compound	symmetry	case	theory	remark	work function [eV]
tetragonal Ir3Si (101)	No. 140	10.9 Å slab	r2SCAN+SOC	-	5.09
CdSe3Zn2	-	neutral cadmium-site vacancy (V_Cd) in a sheet, 36-site supercell	DFT (PBEsol)	doubtful	5.96
Ca2AgCu2	C2/c	(010) surface, 11.1 Å film	DFT (PBEsol)	-	3.16
HfP2Y	-	thin film exposing the (11-20) face, ca. 8 Å thick, in the ordered crystal's own setting, outermost Y sites occupied by Lu	DFT (PBEsol)	-	3.94